According to RPBE//r²SCAN+rVV10, the etch step (*Ge)(*Si)(*SiCl)GeCl + H(g) → (*Si)(*SiCl)GeHCl + *Ge• (H• breaking the Ge-Ge back bond) on Si₀.₅Ge₀.₅(100)-(2×1):Cl (one Cl per dimer atom) (at a site with one Ge that starts bonded to Cl at 2.16, Si at 2.40, Si at 2.47 and Ge at 2.44 Å, whose 2.44 Å bond breaks, 1.22 nm² cell) (remark: not checked against measurements; one random arrangement of the alloy) has a ΔE (separated reactants → product) of -0.65 eV.
According to r2SCAN, an oxygen–hafnium defect pair (Oᵢ–Hf_Y) in bixbyite yttrium oxide (charge state +1, at the Y site coordinated by 6 O at 2.25–2.33 Å) has a Bader atomic charge at a single O site (distance to defect centre: 3.1 Å) of -1.43 e, a Bader atomic charge at a single Y site (distance to defect centre: 3.3 Å) of 2.21 e, a Bader atomic charge at a single O site (distance to defect centre: 3.5 Å) of -1.45 e, a Bader atomic charge at a single Y site (distance to defect centre: 3.7 Å) of 2.20 e, a Bader atomic charge at a single O site (distance to defect centre: 3.8 Å) of -1.46 e and a Bader atomic charge at a single O site (distance to defect centre: 3.9 Å) of -1.46 e.
According to B3LYP-D4/C-PCM with no outer waters, the uncharged aqueous species [NbO(C₂H₃O₂)(OH)₂(H₂O)₂] (distorted octahedral, singlet, ligand bound by 1 carboxyl O; ligand, in any protonation state: acetate) has a bond distance between the niobium centre and the carboxyl O donor atom of 2.079 Å, a bond distance between niobium and the oxo oxygen of 1.733 Å, a bond distance between niobium and the hydroxyl oxygen of 1.943 Å, a min. Nb–water bond length of 2.228 Å and a largest Nb–Ow bond distance of 2.451 Å.
According to HSE06-D3(BJ)//r²SCAN+rVV10 with a ωB97M-V cluster correction, the reaction SiH3CH3(g) → SiH2CH3* + H* (dissociative adsorption; SiH2CH3 goes to the Ge atom and H to the Sn atom) at the two atoms of one dimer (bare Ge and bare Sn) on otherwise H-covered Ge(001)-2×1 (2.56 nm² cell) (remark: r2SCAN+rVV10 missed its lab check on barriers) has a surface reaction barrier from the adsorbed reactant, E_act of 1.22 eV, an ETS relative to separated reactants of 0.63 eV, an activation energy of the reverse reaction of 2.17 eV and an overall energy barrier (largest rise from any state to a later one) of 1.22 eV.